r2SCAN ΔSCF on r2SCAN+rVV10 geometries gives a C atom (in CO; bonded to O, and to O and C of the surface) of reacted CO (turned into C2H3O (with CH3 from the slab, on O)) on (101)-oriented α-cristobalite SiO2 with 4.9 × 10¹⁴ surface OCH3 groups/cm² (0.61 nm⁻² coverage) (remark: not checked against measurements; other products may be lower; less sure, as electrons probably drifted into a level that the hole pulls down) a C 1s XPS chemical shift referenced to the C atom bonded to O in the free CO molecule of -2.57 eV and a final-state contribution to the C 1s core-level shift relative to C bonded to O in gas-phase CO of -2.91 eV. PBEsol ΔSCF on r2SCAN+rVV10 geometries gives a C atom (in C4H10Al; bonded to 2 H, C and Al; one of 2 alike) of reacted AlEt3 (split into C4H10AlCl (with Cl from the slab, with no bond to the surface) and C2H5 (on Si)) on Cl-terminated Si0.5Ge0.5(100)-(2×1) (one Cl per dimer atom) (0.82 nm⁻² coverage) (remark: not checked against measurements; one random arrangement of the alloy; other products may be lower) a C 1s core-level shift vs. C bonded to 2 H, C and Al in gas-phase Al(C2H5)3 of -1.00 eV. PBEsol ΔSCF on r2SCAN+rVV10 geometries predicts that a C atom (bonded to H and 2 C, and to Al of the surface; one of 2 alike) of adsorbed RuCp2 (with a ligand detached from its metal) on clean AlN(10-10) (1.08 nm⁻² coverage) (remark: not checked against measurements; partly dissociated, with a bond stretched by over 18%) has a core-level C 1s binding-energy shift (relative to C bonded to H, 2 C and Ru in gaseous RuCp2) of -0.69 eV. HSE06 ΔSCF on r2SCAN+rVV10 geometries predicts that a C atom (in C5H7O2; bonded to O and 2 C; one of 2 alike) of reacted acetylacetone (enol) (split into C5H7O2 (on Hf) and H (on O)) on hydroxylated monoclinic HfO2(001), with 7.6 bridging OH per nm² (coverage 0.95 per nm²) (remark: not checked against measurements; other products may be lower) has a ΔEB C 1s vs. gas-phase Hacac C bonded to O and 2 C (C–O 1.25 Å, C–C 1.43–1.50 Å) of -0.96 eV. r2SCAN ΔSCF on HSE06 geometries gives a C atom (bonded to 3 Si at 1.78 to 1.81 Å; 2.0 Å from the defect's centre; 5.4 Å into the 4H-SiC from the interface) at a Si vacancy (charge -2; spin moment 2 μB; 3.8 Å into the 4H-SiC from the interface) in a stack of SiO2/4H-SiC(11-20) (remark: atoms' shifts narrowly missed their lab check; one small model of the interface; the mean of any spin-split line) a C 1s core-level shift (CLS) referenced to the same atom in the defect-free cell of -2.53 eV. PBEsol ΔSCF on r2SCAN+rVV10 geometries gives a C atom (bonded to 3 H and Ga; C-Ga 2.00 Å; one of 2 alike) of intact adsorbed GaMe3 on β-Si3N4(10-10) surface with 4.5 NH2 and 4.5 NH groups per nm² (0.76 nm⁻² coverage) (remark: not checked against measurements) a ΔBE(C 1s) vs. C bonded to 3 H and Ga in GaMe3(g) of -1.96 eV. r2SCAN ΔSCF on r2SCAN+rVV10 geometries gives a C atom (in C5H16NSi, which has no bond to the surface; bonded to 3 H and Si; C-Si 1.85 Å; one of 2 alike) of reacted SiMe3(NMe2) (turned into C5H16NSi (with H from the slab, with no bond to the surface)) on GaN(0001) slab with a mixed top termination of 75% Ga–OH and 25% Ga–H2O (0.95 nm⁻² coverage) (remark: not checked against measurements; the slab has an unscreened polarization field; the surface is metastable, as it has a lower form; other products may be lower) a C 1s CLS (reference: C bonded to 3 H and 1 Si in gaseous TMSDMA) of 0.32 eV, a C 1s core-electron binding-energy shift excluding final-state relaxation, relative to C coordinated by 3 H and Si in gas-phase SiMe₃(NMe₂) of 1.32 eV and a final-state contribution to the C 1s core-level shift relative to C bonded to 3 H and Si in gas-phase SiMe3(NMe2) of -1.00 eV. r2SCAN ΔSCF on r2SCAN+rVV10 geometries predicts that a C atom (in CH3AlCl; bonded to 3 H and Al) of the adsorbed product of the step AlMe2Cl → AlMeCl* + Me* on clean TiN(100) (0.86 nm⁻² coverage) (remark: not checked against measurements; the program warned about the relaxation's electronic state; the product may have lower forms) has a vacuum-referenced C 1s BE shift (adsorbate-free substrate's work function added) from the vapor-phase Me2AlCl value for C with bonds to 3 H and Al of -2.95 eV, an initial-state part of the C 1s shift (relative to C bonded to 3 H and Al in gaseous AlMe2Cl, after adding the adsorbate-free surface's work function) of -0.62 eV and a final-state (screening) part of the C 1s shift (relative to C bonded to 3 H and Al in gaseous AlMe2Cl, after adding the adsorbate-free surface's work function) of -2.33 eV. PBEsol ΔSCF on r2SCAN+rVV10 geometries predicts that a C atom (bonded to H, 2 C and Ru; one of 3 alike) of intact adsorbed RuCp2 on bare C54-phase TiSi2(001) (0.64 nm⁻² coverage) (remark: not checked against measurements; the thin slab distorts; the surface is metastable, as it has a lower form; partly dissociated, with a bond stretched by over 18%; a bond of the surface opens) has a work-function-corrected C 1s BE shift (adsorbate-free surface Φ added) relative to C bonded to H, 2 C and Ru in gas-phase Ru(C5H5)2 of -2.09 eV. RPBE ΔSCF on r2SCAN+rVV10 geometries gives a C atom (bonded to H and 2 C) of intact adsorbed CpH on bare NiSi (010) substrate (Pnma axes, b < a, c) (0.89 nm⁻² coverage) (remark: not checked against measurements; the thin slab distorts; the surface is metastable, as it has a lower form) a core-level C 1s binding-energy shift (relative to C bonded to H and 2 C in gaseous CpH, 1.35 and 1.46 Å from its heavy neighbours, after adding the adsorbate-free surface's work function) of -1.72 eV. r2SCAN ΔSCF on r2SCAN+rVV10 geometries gives a C atom (in C2H6Ga; bonded to 3 H and Ga; one of 2 alike) of the adsorbed product of the step O-H* + GaMe3 → O-GaMe2* + CH4 on hydroxylated wurtzite ZnO(10-10), with 3.0 terminal OH, 3.0 bridging OH and 3.0 H2O per nm² (coverage 0.75 per nm²) (remark: not checked against measurements; the product may have lower forms) a ΔBE(C 1s) vs. C bonded to 3 H and Ga in GaMe3(g) of -1.08 eV, a carbon 1s initial-state core-level shift relative to C bonded to 3 H and Ga in gaseous GaMe3 of -0.12 eV and a final-state relaxation contribution to the C 1s BE shift with respect to the C atom bonded to 3 H and Ga in the gas-phase TMG molecule of -0.96 eV. PBEsol ΔSCF on r2SCAN+rVV10 geometries gives a C atom (bonded to H, 2 C and Co, and to Ir of the surface) of intact adsorbed CoCp2 on bare (111)-oriented iridium surface (0.98 nm⁻² coverage) (remark: not checked against measurements; partly dissociated, with a bond stretched by over 18%; may be in another magnetic state) an EB(C 1s) + Φ(adsorbate-free surface) − EB(C 1s of C bonded to 4 H in gas-phase CH4) of -0.98 eV. PBEsol ΔSCF on r2SCAN+rVV10 geometries predicts that a C atom (in C5H16NSi2; bonded to 3 H and Si; one of 5 alike) of reacted SiMe3(NHSiMe3) (split into C5H16NSi2 (on Ru) and CH3 (on Ru)) on clean RuAl(110) (1.00 nm⁻² coverage) (remark: not checked against measurements; other products may be lower) has a core-level C 1s binding-energy shift (relative to C bonded to 3 H and Si in gaseous SiMe3(NHSiMe3), after adding the adsorbate-free surface's work function) of -0.73 eV. all-electron r2SCAN ΔSCF on r2SCAN+rVV10 geometries predicts that a C atom (bonded to H and 2 C; C-C 1.39 to 1.40 Å; one of 2 alike) of gaseous benzenethiol (PhSH) (isolated molecule) has a shift in C 1s core ionisation energy relative to carbon attached to 4 H in CH4 gas of -0.62 eV. PBEsol ΔSCF on r2SCAN+rVV10 geometries predicts that a C atom (bonded to 2 H, N and C; one of 4 alike) of intact adsorbed Hf(NEtMe)4 on clean MgO(100) (0.71 nm⁻² coverage) (remark: not checked against measurements) has a shift in C 1s core binding energy relative to carbon attached to 2 H, N and another C in Hf(NMeEt)4 gas of -0.74 eV. HSE06 ΔSCF on r2SCAN+rVV10 geometries predicts that a C atom (in CHO; bonded to H and O, and to O of the surface) of reacted CO (turned into CHO2 (with OH from the slab, on Ge)) on Ge(100)(2×1) with 0.5 ML OH and 0.5 ML H paired on each dimer, with OH confined to one side of the row (0.78 nm⁻² coverage) (remark: not checked against measurements; other products may be lower; less sure, as electrons probably drifted into a level that the hole pulls down) has a C 1s XPS chemical shift referenced to the C atom bonded to O in the free CO molecule of -3.39 eV. PBEsol ΔSCF on r2SCAN+rVV10 geometries gives a C atom (in C8H21N2Si; bonded to 3 H and C; one of 6 alike) of reacted SiH2(NHtBu)2 (split into C8H21N2Si (on O) and H (on Mo)) on Mo(110), with half a layer of O in threefold hollows (2×1) (coverage 0.55 per nm²) (remark: not checked against measurements; other products may be lower) a core-level C 1s binding-energy shift (relative to C bonded to 3 H and C in gaseous SiH2(NHtBu)2, after adding the adsorbate-free surface's work function) of -0.42 eV. PBEsol ΔSCF on r2SCAN+rVV10 geometries gives a C atom (in C3H9Si; bonded to 3 H and Si; C-Si 1.87 Å; one of 2 alike) of reacted SiMe3Cl (split into C3H9Si (on O) and Cl (on Y)) on fluorinated bixbyite Y2O3(111) surface (3.1 bridging F/nm²) (0.52 nm⁻² coverage) (remark: not checked against measurements; other products may be lower) a C 1s binding energy shift relative to C bonded to 3 H and one Si in gas-phase SiMe3Cl of -0.79 eV. HSE06 ΔSCF on r2SCAN+rVV10 geometries predicts that a C atom (in C3H9Si; bonded to 3 H and Si; one of 3 alike) of reacted SiMe3Cl (split into C3H9Si (on F) and Cl (on Ga)) on Ga2O3(010) (β phase) after fluorination, 2.9 terminal and 8.7 bridging F atoms per nm² (0.73 nm⁻² coverage) (remark: not checked against measurements; the surface is metastable, as it has a lower form; other products may be lower) has a C 1s binding energy shift relative to C bonded to 3 H and one Si in gas-phase SiMe3Cl of -0.09 eV. HSE06 ΔSCF on r2SCAN+rVV10 geometries gives a C atom (in C13H17HfO; bonded to H, 2 C and Hf; C-C 1.45 to 1.46 Å, C-Hf 2.49 Å) of the adsorbed product of the step O-H* + Hf(MeCp)2Me(OMe) → O-Hf(MeCp)2(OMe)* + CH4 on hydroxylated α-Al2O3(0001), with 15.3 bridging OH per nm² (coverage 0.73 per nm²) (remark: not checked against measurements; the product may have lower forms) a core-level C 1s binding-energy shift (relative to C bonded to H, 2 C and Hf in gaseous Hf(MeCp)2Me(OMe), a mean over 4 such atoms) of -2.85 eV. HSE06 ΔSCF on r2SCAN+rVV10 geometries gives a C atom (bonded to 2 H, O and C) of intact adsorbed EtOH on OH-terminated amorphous Ta2O5 (4.7 OH nm⁻²) (0.79 nm⁻² coverage) (remark: not checked against measurements; one small patch, and a learned potential made the glass; the surface is metastable, as it has a lower form) a shift in C 1s binding energy relative to C bonded to 2 H, O and C in gas-phase ethanol of -0.91 eV. HSE06 ΔSCF on r2SCAN+rVV10 geometries predicts that a C atom (in C11H24HfN3; bonded to H, 2 C and Hf; one of 5 alike) of reacted HfCp(NMe2)3 (turned into C11H24HfN3 (with H from the slab, on O)) on hydroxylated monoclinic ZrO2(-111), with 4.5 bridging OH per nm² (coverage 0.75 per nm²) (remark: not checked against measurements; other products may be lower) has a C 1s ΔBE relative to C bound to H, 2 C and Hf in gaseous CpHf[N(CH3)2]3 of -0.16 eV. PBEsol ΔSCF on r2SCAN+rVV10 geometries gives a C atom (in C6H18N3Ti; bonded to 3 H and N; one of 6 alike) of the adsorbed product of the step O-H* + Ti(NMe2)4 → O-Ti(NMe2)3* + HNMe2 on hydroxylated anatase TiO2(001) surface (4.7 terminal OH/nm²) (0.78 nm⁻² coverage) (remark: not checked against measurements; the real surface's full reconstruction is left out; the product may have lower forms) a shift of the C 1s binding energy relative to C bonded to 3 H and N in gaseous Ti(NMe2)4, mean over 8 alike atoms of -0.20 eV. r2SCAN ΔSCF on r2SCAN+rVV10 geometries predicts that a C atom (in C12H31MoN4; bonded to 3 H and C; one of 6 alike) of reacted Mo(NtBu)2(NMe2)2 (turned into C12H31MoN4 (with H from the slab, on O)) on Si(100)(2×1) with 0.5 ML OH and 0.5 ML H paired on each dimer, with OH confined to one side of the row (0.42 nm⁻² coverage) (remark: not checked against measurements; the surface is metastable, as it has a lower form; other products may be lower) has a core-level C 1s binding-energy shift (relative to C bonded to 3 H and C in gaseous Mo(NtBu)2(NMe2)2) of -0.24 eV, an initial-state part of the C 1s shift (relative to C bonded to 3 H and C in gaseous Mo(NtBu)2(NMe2)2) of 0.50 eV and a final-state (screening) part of the C 1s shift (relative to C bonded to 3 H and C in gaseous Mo(NtBu)2(NMe2)2) of -0.74 eV.